Calculated properties

According to r²SCAN, orthorhombic IrSiP (space group Pmn2₁) has a ΔE_f of -0.64 eV/atom.
At the HSEsol level, monoclinic Zn₂Al₂Te₅ (space group P2₁) shows a ΔE_f of -0.57 eV/atom.
At the r²SCAN level, orthorhombic RuB (space group Pmma) shows a ΔE_f of -0.11 eV/atom.
At the r²SCAN+rVV10 level, tetragonal KThIr₃Si₃ (space group P4/nmm) shows a ΔE_f of -0.89 eV/atom.
At the r²SCAN level, tetragonal MgGa₂SiN₄ (space group I4̄2m) shows a ΔE_f of -0.97 eV/atom.
According to HSE06, monoclinic SrHgCd₂GeS₆ (space group Cc) has a ΔE_f of -0.86 eV/atom.
At the r²SCAN level, trigonal Ti₃Au₂B₄ (space group P3̄m1) shows a ΔE_f of -0.83 eV/atom.
According to r²SCAN, tetragonal NiPt₃Zn₄ (space group I4/mmm) has a ΔE_f of -0.53 eV/atom.
According to r²SCAN+rVV10, PbTi2O6 (space group Pbcn) has a ΔE_f of -2.59 eV/atom.
At the PBEsol level, orthorhombic YRhAgSi (space group Cmcm) shows a ΔE_f of -0.83 eV/atom.
At the r²SCANh level, monoclinic Sr₂BiScO₆ (space group P2₁/c) shows a ΔE_f of -2.67 eV/atom.
At the r²SCAN+rVV10 level, monoclinic BaSrZrWO₄N₂ (space group Cc) shows a ΔE_f of -2.56 eV/atom.
At the r²SCAN+rVV10 level, tetragonal K₂Ba₂MgHf₂O₅F₆ (space group P4/nmm) shows a ΔE_f of -3.71 eV/atom.
At the r²SCAN level, NiCu4C4 (space group P-3m1) shows a ΔE_f of 0.12 eV/atom.
According to r²SCAN, orthorhombic Ag₂Te₃O₈ (space group P2₁2₁2₁) has a ΔE_f of -0.82 eV/atom.
According to r²SCAN, Sr2ZnTiO5 (space group Ima2) has a ΔE_f of -2.91 eV/atom.